Computed values

According to r2SCAN+rVV10, CuPd2LiH2 (Cmmm) has a cell volume per atom of 10 Å³ per atom. According to DFT-r2SCAN, GdRuP (P4/nmm) has a cell volume per atom of 18 Å³ per atom. According to DFT-r2SCAN, Ru2Ni6Th2P (Amm2) has a D_calc of 10.68 g cm⁻³, an E_compound − E_competing phases of 22 meV atom⁻¹, an E_coh per atom of 5.60 eV per atom and a density of states at the Fermi energy of 0.71 per eV per atom. According to DFT-r2SCAN, helium in an interstitial position in TaCeC2 (C2/m) has an Eb of one added He atom of -2.21 eV, a relaxation volume of one He interstitial of 6.1 Å³ and a change in total cell magnetisation on addition of one helium atom of 0.00 μB.